{"formula": "CoSi2", "case": "open step along [11-2] on the (111) surface, fluorite structure, unreconstructed, one layer high", "xc": "r2SCAN+rVV10 on rescaled PBEsol geometries", "remark": "this method missed its lab check", "step energy per unit length relative to that of the close-packed B step (triangular microfacet), as a ratio": 1.17, "E_step per unit length (extrapolated to L → ∞ from terrace widths L = 5.6–13.1 Å) [meV/Å]": 205.5}